Computed values

formula; case; theory; remark; vertical level above valence band of GaN (charge +1 to 0) [eV]; relaxation energy after the vertical transition (charge +1 to 0) [eV]; vertical level above valence band of GaN (charge 0 to +1) [eV]; relaxation energy after the vertical transition (charge 0 to +1) [eV]; mass-weighted displacement ΔQ between the charge states (+1/0) [amu^½ Å]
V_Ga close to the coherent Al₀.₅Ga₀.₅N/GaN(0001) heterointerface, Al₀.₅Ga₀.₅N strained to GaN; 1.6 Å into the GaN from interface 2, the N face, (000-1), of GaN against Al0.5Ga0.5N, at a site bonded to 4 N; HSE; "one site in one model; a metastable level; a broken-symmetry spin state; this method missed its lab check"; 1.07; 0.38; 0.22; 0.48; 1.8